1. orthorhombic IrMnY (space group Imma): r²SCAN permittivity at 633 nm (ε1) -1.3, permittivity at 633 nm (ε2) 21